Calculations on [Ru(NH3)2(OH)(H2O)3]⁺ in aqueous solution (octahedral structure, 2S + 1 = 1) with ωB97M-V/SMD//B3LYP-D4 with no outer waters yield a Wiberg bond order of the Ru–NH3 bond of 0.42, a Wiberg index for the ruthenium–hydroxide bond of 0.45, a minimum ruthenium–water Wiberg bond index of 0.22 and a largest Ru–O(water) Wiberg bond index of 0.23.